{"compound": "hexagonal La2O3", "space_group": "P-3m1", "system": "+1% uniaxial strain along [1-100]", "method": "PBE", "remark": "doubtful", "average electron effective mass [mₑ]": 1.50}
{"compound": "magnesium lanthanum zirconium oxide MgLa2ZrO6", "space_group": "P2_1/c, No. 14", "system": "-0.75% uniaxial strain along [100]", "method": "PBEsol", "remark": "doubtful", "average electron effective mass [mₑ]": 1.37}
{"compound": "Li2TaNbO6", "space_group": "P4/m", "method": "r2SCAN", "average electron effective mass [mₑ]": 0.48}
{"compound": "CsCl-type KI", "method": "r2SCAN", "average electron effective mass [mₑ]": 0.30, "experiment": "KI (rock salt, Fm-3m): electron mass = 0.54 m_e (polaron mass)"}
{"compound": "MgO", "space_group": "Fm-3m", "system": "at 4.5 GPa", "method": "PBE+D3", "average electron effective mass [mₑ]": 0.35}
{"compound": "TaLi2SbO6", "space_group": "R3, No. 146", "method": "PBE", "average electron effective mass [mₑ]": 0.68}
{"compound": "ordered In0.5Al1.5O3", "space_group": "Cm, No. 8", "system": "on the lattice of InGa3O6", "method": "PBE", "average electron effective mass [mₑ]": 0.29}
{"compound": "zirconium hafnium sulfide ZrHf2S6", "system": "2D sheet", "method": "r²SCAN+rVV10", "remark": "doubtful", "average electron effective mass [mₑ]": 0.46}
{"compound": "ordered Hf0.4Zr0.6O2", "space_group": "I4/mmm, No. 139", "system": "-1.5% biaxial strain in the (001) plane", "method": "r2SCAN", "average electron effective mass [mₑ]": 0.85}
{"compound": "Sr2HfPbO6", "space_group": "C2/m", "method": "r2SCAN", "average electron effective mass [mₑ]": 0.41}
{"compound": "ordered Cd0.75Zn0.25Se", "space_group": "Pm, No. 6", "system": "+1.6% uniaxial strain along [100]", "method": "LDA", "average electron effective mass [mₑ]": 0.05}
{"compound": "PbMg4SiO8", "space_group": "F-43m, No. 216", "system": "+1% biaxial strain in the (111) plane", "method": "PBE", "average electron effective mass [mₑ]": 0.26}
{"compound": "ordered W0.75Mo0.25Se2", "space_group": "Pmm2, No. 25", "method": "vdW-DF", "remark": "doubtful", "average electron effective mass [mₑ]": 0.76}
{"compound": "NbCu3Se2S2", "space_group": "Cmm2, No. 35", "system": "+1% biaxial strain in the (001) plane, other dimensions held", "method": "PBE", "average electron effective mass [mₑ]": 1.14}
{"compound": "GaB4N5", "space_group": "R3m", "method": "r2SCAN", "average electron effective mass [mₑ]": 0.49}
{"compound": "ordered Hf0.25Zr0.75S2", "space_group": "P-4m2, No. 115", "method": "PBEsol", "remark": "doubtful", "average electron effective mass [mₑ]": 0.25}
{"compound": "LiNa2ClBr2", "space_group": "P3m1, No. 156", "method": "PBE", "average electron effective mass [mₑ]": 0.36}
{"compound": "yttrium scandium aluminum nitride YScAlN3", "space_group": "Amm2, No. 38", "method": "PBE", "average electron effective mass [mₑ]": 0.30}
{"compound": "sodium lanthanum titanium oxide NaLaTi2O6", "space_group": "Amm2, No. 38", "system": "+1.2% biaxial strain in the (010) plane", "method": "PBE", "remark": "doubtful", "average electron effective mass [mₑ]": 0.61}
{"compound": "Al6GaPAs6", "space_group": "Imm2, No. 44", "system": "+4.5% shear strain between [010] and [100]", "method": "LAK", "average electron effective mass [mₑ]": 0.40}
{"compound": "Al4TeSe2S", "space_group": "P3m1, No. 156", "method": "r2SCAN", "average electron effective mass [mₑ]": 0.71}
{"compound": "ordered Cs0.5K0.5F", "space_group": "P4/mmm, No. 123", "method": "PBE+D3", "average electron effective mass [mₑ]": 0.48}
{"compound": "Hf3S4Se2", "system": "2D sheet, -0.75% biaxial strain in its plane", "method": "PBE", "remark": "doubtful", "average electron effective mass [mₑ]": 0.39}
{"compound": "lanthanum yttrium oxide La4Y2O9", "space_group": "C2/m, No. 12", "system": "-2.25% biaxial strain in the (001) plane", "method": "r2SCAN", "average electron effective mass [mₑ]": 1.22}
{"compound": "lead hafnium zirconium oxide Pb2HfZrO6", "space_group": "P4/mmm, No. 123", "method": "PBEsol", "remark": "doubtful", "average electron effective mass [mₑ]": 0.26}
{"compound": "Ga2AlAs3", "space_group": "Imm2", "system": "-2% biaxial strain in the (001) plane", "method": "revPBE", "average electron effective mass [mₑ]": 0.07}
{"compound": "LiPSe2", "space_group": "Cc, No. 9", "system": "on the lattice of LiAsSe2", "method": "LDA", "remark": "doubtful", "average electron effective mass [mₑ]": 0.37}
{"compound": "aluminum scandium oxide AlSc3O6", "space_group": "R3, No. 146", "method": "AM05", "remark": "doubtful", "average electron effective mass [mₑ]": 2.54}
{"compound": "GeSi2O6", "space_group": "C222, No. 21", "system": "-2% biaxial strain in the (100) plane", "method": "PBEsol", "average electron effective mass [mₑ]": 0.55}
{"compound": "ordered In0.75Ga0.25Se", "space_group": "P3m1, No. 156", "system": "+2% biaxial strain in the (10-10) plane, other dimensions held", "method": "PBE+D3(BJ)", "remark": "doubtful: the gap is so narrow that the bands may be inverted", "average electron effective mass [mₑ]": 0.07}
{"compound": "Ta3NbO10", "space_group": "Pmm2", "system": "+4.5% uniaxial strain along [001], other dimensions held", "method": "PBE", "average electron effective mass [mₑ]": 0.69}
{"compound": "lead tin sulfide PbSnS2", "system": "2D sheet, +0.75% biaxial strain in its plane", "method": "RPBE", "remark": "doubtful", "average electron effective mass [mₑ]": 0.21}